{"compound": "CuRb2TaTe4", "space_group": "Fddd, No. 70", "method": "r²SCAN", "r2SCAN-calculated ε_inf": 5.92}